DFT results

r2SCAN run on SnAuPd4(100) in C2/m, d_slab = 16.7 Å finished: mean distance to the nearest neighbour = 2.757 Å, distance between the film's outermost nuclei = 15.23 Å, shortest distance between two atoms = 2.709 Å
PBEsol run on CoNiCu4 in R-3m, (11-20) surface, 3.8 Å film finished: mean distance to the nearest neighbour = 2.349 Å, distance between the film's outermost nuclei = 2.314 Å, shortest distance between two atoms = 2.346 Å
r2SCAN run on BiSnTi4N2(11-20) in P-6m2, d_slab = 4.8 Å finished: mean distance to the nearest neighbour = 2.218 Å, distance between the film's outermost nuclei = 4.403 Å, shortest distance between two atoms = 1.966 Å
HSE06 run on Zn2CdSTe2(010) in Imm2, d_slab = 12.8 Å finished: mean distance to the nearest neighbour = 2.532 Å, distance between the film's outermost nuclei = 11.34 Å, shortest distance between two atoms = 2.356 Å
r2SCAN run on V7Sn in I4/mmm, (100) surface, 6.4 Å film finished: mean distance to the nearest neighbour = 2.495 Å, distance between the film's outermost nuclei = 4.984 Å, shortest distance between two atoms = 2.376 Å
r2SCAN run on Ru3Mo2W(11-20) in P-6m2, d_slab = 6.9 Å finished: mean distance to the nearest neighbour = 2.590 Å, distance between the film's outermost nuclei = 5.299 Å, shortest distance between two atoms = 2.542 Å
r2SCAN run on RhPd2Cu5 in I4/mmm, (100) surface, 7.6 Å film finished: mean distance to the nearest neighbour = 2.506 Å, distance between the film's outermost nuclei = 5.888 Å, shortest distance between two atoms = 2.457 Å
r2SCAN run on PtCuAl4 in C2/m, (001) surface, 21.1 Å film finished: mean distance to the nearest neighbour = 2.485 Å, distance between the film's outermost nuclei = 19.90 Å, shortest distance between two atoms = 2.414 Å
r2SCAN+rVV10 run on NiPSe3 in C2/m, isolated sheet, 1 layer thick (remark: not the ground state) finished: mean distance to the nearest neighbour = 2.272 Å, height between the outermost atoms = 3.195 Å, lattice constant a = 6.141 Å
PBEsol run on Er2Mg(001) in I4/mmm, d_slab = 13.2 Å finished: mean distance to the nearest neighbour = 3.275 Å, distance between the film's outermost nuclei = 10.71 Å, shortest distance between two atoms = 3.269 Å
r2SCAN run on low-cristobalite AlPO4 in C222_1 (remark: doubtful) finished: mean distance to the nearest neighbour = 1.559 Å, shortest distance between two atoms = 1.522 Å
PBEsol run on IrB, (100) film, about 8 Å thick, with Rh for the outermost Ir finished: mean distance to the nearest neighbour = 2.007 Å, height between the outermost atoms = 7.050 Å, distance from a replaced site to the nearest atom of the rest of the film = 2.041 Å
r2SCAN run on Ta2Pt4Ni3 in C2/m, (001) surface, 22.6 Å film finished: mean distance to the nearest neighbour = 2.613 Å, distance between the film's outermost nuclei = 21.64 Å, shortest distance between two atoms = 2.548 Å
HSE06 run on NaFr2AsBr6(110) in Fm-3m, d_slab = 11.7 Å finished: mean distance to the nearest neighbour = 2.883 Å, distance between the film's outermost nuclei = 11.88 Å, shortest distance between two atoms = 2.445 Å
r2SCAN run on Zn2Mg(001) in C2/c, d_slab = 9.6 Å finished: mean distance to the nearest neighbour = 2.732 Å, distance between the film's outermost nuclei = 7.608 Å, shortest distance between two atoms = 2.717 Å
r2SCAN run on MoV8(101) in I4/mmm, d_slab = 11.3 Å finished: mean distance to the nearest neighbour = 2.477 Å, distance between the film's outermost nuclei = 9.987 Å, shortest distance between two atoms = 2.376 Å